formula	space group	system	method	remark	result
MgMo₂Se₄	No. 227	-	r2SCAN meta-GGA	not the ground state; without LO-TO splitting	highest phonon wavenumber at q = 0 (without LO–TO splitting) 278 cm^-1
MgYZnGa	No. 216	with the lattice vectors of MgYAuGa	BEEF-vdW	-	lowest optical-branch frequency at the BZ center (negative for an imaginary mode) 122.2 cm^-1
Ca₂AgAu₄Sb₃	No. 115	-	PET-MAD-S 1.6 (machine-learned potential)	-	incompressibility 69 GPa
SnZrCl₆	No. 148	uniaxial [0001] strain of +1.6%	r2SCAN meta-GGA	without LO-TO splitting	highest phonon wavenumber at q = 0 (without LO–TO splitting) 323 cm^-1